{"formula": "AgNRuSr2", "sg": "P4/mmm", "xc": "PET-OMAD-S (machine-learned potential)", "frequency of the lowest Γ-point optical mode (negative values denote imaginary frequencies) [cm^-1]": 41.73}
{"formula": "PdPtSb2Sr2", "sg": "Pc", "xc": "DFT-r2SCAN", "frequency of the lowest Γ-point optical mode (negative values denote imaginary frequencies) [cm^-1]": 52.09}